Simulation summary

formula & symmetry & functional & formation energy [eV atom⁻¹] \\
\hline
TaAs & P6$_3$/mmc & r²SCAN & -0.20 \\
Sb3AsO6 & P-1 & HSE06+D3 & -1.26 \\
Ta$_8$Ir$_8$Cu$_3$Ga$_3$Sn$_5$ & R3m & r²SCAN & -0.48 \\
Mg$_2$Sc$_2$Sn$_2$O$_9$ & P$\bar{3}$c1 & r²SCAN & -2.79 \\
Zr$_2$PdC & Cmcm & GGA-PBEsol & -0.78 \\
BaMg$_4$Ga & Pmma & r²SCAN & -0.17 \\
Ca$_2$MoTc$_2$O$_{12}$ & C2/c & r²SCAN & -2.20 \\
Ta$_3$AuC$_2$As & P2$_1$/m & GGA-PBEsol & -0.51 \\
HoCuZn$_2$O$_4$ & P$\bar{3}$m1 & HSE06 & -2.01 \\
Pd2SiSe4 & I422 & rev-vdW-DF2 & -0.35 \\
Ti$_6$TaZn$_3$Ga$_{18}$ & P4mm & OFR2 & -0.34 \\
Zr$_2$CN & Fd$\bar{3}$m & r²SCAN & -1.53 \\
Ni$_2$V$_4$MoO$_{15}$ & P$\bar{1}$ & r2SCAN+U+rVV10 & -2.01 \\
AlTaO$_4$ & P$\bar{4}$2$_1$m & HSE06 & -3.01 \\
NaNb$_3$Mo$_2$O$_{14}$ & R32 & HSE06 & -2.34 \\
KYPt$_4$ & F$\bar{4}$3m & r²SCAN & -0.75 \\